DFT results

a-HfO2 with 6.7 F/nm², reaction [C6H7N]* + HfCl4 → [C6H7N]·HfCl4 at a full inhibitor layer of aniline (bound by aniline → aniline*; 3.3 per nm²), less one molecule per cell,, 1.19 nm² supercell | r2SCAN+rVV10 (remark: one patch of a glass that a learned potential made; the slab has a lower form) | shorter reacting Hf-N distance at the transition state: 2.92 Å | larger reactive Hf-N separation at the transition state: 3.29 Å
methylated amorphous SiO2 with 2.8 Si-CH3/nm² and 1.4 OH/nm² (model of SiOCH), reaction C3H9Si* + HNMe2 → C5H15NSi + H* (HNMe2 = dimethylamine) at a full inhibitor layer of (dimethylamino)trimethylsilane (bound by SiMe3(NMe2) + H* → SiC3H9* + C2H7N; 0.7 per nm²), 1.45 nm² slab cell, gas phase at 10 Pa | transition-state theory on ωB97M-V//r2SCAN+rVV10 (remark: r2SCAN+rVV10 missed its lab check on layers' densities and losses; a higher saddle may lie on the way; one patch of a glass that a learned potential made; the slab may have a lower form) | E_a(from adsorbed state, 250 °C) in the Arrhenius rate law: 1.10 eV | lg(k/s⁻¹) for the reaction starting from the adsorbed state, 250 °C: -0.3 | log10 of the reverse rate constant in s⁻¹ at 250 °C: 7.3 | log10 of the reaction probability per surface collision at 250 °C: -13.2
clean TiN(100), reaction [C4H7O]* + MoO2Cl2 → Cl* + [C4H7O]MoO2Cl* at a full inhibitor layer of butanal (bound by butanal → C4H7O* + ½ H2; 5.6 per nm²), 1.78 nm² slab cell, gas phase at 10 Pa | transition-state theory on optB88-vdW//r2SCAN+rVV10 (remark: not checked against measurements; from a constrained structure, not a true saddle; its electronic state is in doubt; the top may be a constrained point on the way into the layer; with estimated vibrations) | lg(k/s⁻¹) for the reaction starting from the adsorbed state, 400 °C: 2.4
bare (0001) face of ruthenium, RuO4 adsorbed on a full inhibitor layer of butanoic acid (bound by nPrCOOH → C4H7O2* + ½ H2; 6.3 per nm²), 1.57 nm² supercell | optB88-vdW//r2SCAN+rVV10 (remark: not checked against measurements; it binds more strongly between the inhibitors; the adsorbed precursor is ionized, so this holds only at about one per cell) | molecular adsorption energy (negative if bound): -0.86 eV
bare W(110), reaction [C4H9S]* + MoO2(acac)2 → acac* + [C4H9S]MoO2(acac) (MoO2(acac)2 = bis(acetylacetonato)dioxomolybdenum) at a full inhibitor layer of butanethiol (bound by BuSH → C4H9S* + ½ H2; 6.1 per nm²), 1.48 nm² cell | rev-vdW-DF2//r2SCAN+rVV10 (remark: not checked against measurements; from a constrained structure, not a true saddle; its electronic state is in doubt) | saddle-point energy relative to the isolated reactants: 7.94 eV | activation energy E_a referenced to the adsorbed state: 8.54 eV
bare (110) face of copper, reaction [C4H9S]* + HfCl4 → Cl* + [C4H9S]HfCl3 at a full inhibitor layer of butanethiol (bound by BuSH → C4H9S* + ½ H2; 5.6 per nm²), less one molecule per cell,, 1.08 nm² supercell | optB88-vdW//r2SCAN+rVV10 (remark: not checked against measurements; from a constrained structure, not a true saddle; the products lie above the transition state; the top may be a constrained point on the way into the layer) | saddle-point energy relative to the isolated reactants: 0.07 eV